DFT results

Ni₈Ta₅ (R3̄m, #166)
functional: r²SCAN
shear modulus G: 66 GPa
tensile modulus: 181 GPa

LaMgGa3 (I-4m2)
functional: r²SCAN
shear modulus G: 38 GPa
tensile modulus: 96 GPa

K₃S₂H (P2₁/c, #14)
functional: r2SCAN+rVV10
shear modulus G: 8 GPa
tensile modulus: 20 GPa

BiSb₃Te₆ (R3̄m, #166)
functional: r2SCAN+rVV10
shear modulus G: 20 GPa
tensile modulus: 49 GPa
measured: Bi0.5Sb1.5Te3 (alloy, R-3m): shear modulus 21.1 GPa (initial sample before powdering, 4 mass% excess Te, ultrasonic), Young's modulus 48 GPa (polycrystal, ball milled, spark plasma sintered, grain size about 0.5 um, PEM)